monoclinic Al9 Gd4 Lu2 N1 O23 Si1 [C2, no. 5] | r2SCAN meta-GGA | K0 188 GPa
orthorhombic Hf9 N8 Te8 [Pmm2, no. 25] | r2SCAN meta-GGA | K0 44 GPa
monoclinic Cu1 Mn1 S2 [Cm, no. 8] | r2SCAN meta-GGA | K0 84 GPa
BiIrS [P213] | r²SCAN+rVV10 | K0 144 GPa
monoclinic Ni1 O3 Si1 [P2₁/c, no. 14] | r2SCAN meta-GGA | K0 127 GPa
SrIr2BeB [P4/mmm] | r2SCAN meta-GGA | K0 97 GPa
famatinite (Cu₃SbS₄) | r2SCAN meta-GGA | K0 77 GPa
triclinic Cr1 Ge8 Na2 Te11 [P1, no. 1] | r2SCAN meta-GGA | K0 27 GPa
tetragonal Ga2 Mo1 O6 [P4₂/mnm, no. 136] | r²SCAN+U | K0 221 GPa
Ti4C3 [Pm-3m] | r2SCAN meta-GGA | K0 230 GPa
rhombohedral As1 In3 Se3 [R3m, no. 160] | r²SCAN+rVV10 | K0 39 GPa
rhombohedral C14 Sc3 V13 [R32, no. 155] | r2SCAN meta-GGA | K0 234 GPa